{"formula": "β-Si3N4", "case": "substitutional Bi on the Si site (BiSi), N↑ − N↓ equivalent to 1 μB at q = -2 and 0 μB at q = -3", "xc": "DD-r2SCAN", "remark": "it has rearranged away from the named sites", "E(2−/3−) - E_VBM [eV]": 5.82, "E_CBM - E(2−/3−) [eV]": 1.13}
{"formula": "rhombohedral YOF", "case": "substitutional Si on the F site (SiF)", "xc": "HSE06 hybrid DFT", "remark": "a charge may not be stable; the host's gap may be too narrow", "E(1−/2−) - E_VBM [eV]": 5.46, "E_CBM - E(1−/2−) [eV]": 1.17, "E(2−/3−) - E_VBM [eV]": 5.63, "E_CBM - E(2−/3−) [eV]": 1.00}